Simulation summary

Compound	Case	Method	Remark	Result
Si-N bond scission by aqueous H3PO4 in SiF3-NH2 (a model cluster for Si3N4)	3 extra explicit H2O, [etchant] = 1 M, associative pathway	r2SCAN-D4/SMD//B3LYP-D4	this method missed its lab check	Gibbs energy of the first intermediate relative to the separated reactants (adduct, 25 °C) 6.7 kJ/mol
cleavage of the SiF2-Si backbond by NH2O⁻ in water on an edge of the H-capped Si10 cage model of Si(100)	3 extra explicit H2O, [etchant] = 1 M, associative pathway	LC-ωPBE-D3(BJ)/SMD//B3LYP-D4	this method missed its lab check	Gibbs energy of the first intermediate relative to the separated reactants (adduct, 25 °C) -45.1 kJ/mol; Gibbs energy of the second transition state relative to the separated reactants (Si-O forms, 25 °C) -9.3 kJ/mol; Gibbs energy of the second intermediate relative to the separated reactants (adduct, 25 °C) -16.7 kJ/mol; Gibbs energy of the third intermediate relative to the separated reactants (adduct, 25 °C) -37.3 kJ/mol; Gibbs energy of the fourth intermediate relative to the separated reactants (with the bond broken and a new group on the center, 25 °C) -34.0 kJ/mol; Gibbs energy of the fifth transition state relative to the separated reactants (H transfer, 25 °C) -32.9 kJ/mol